{"formula": "Ni₄PtSc", "sg": "F-43m", "xc": "DFT (r2SCAN)", "permittivity at 633 nm (ε1)": -8.1, "permittivity at 633 nm (ε2)": 22}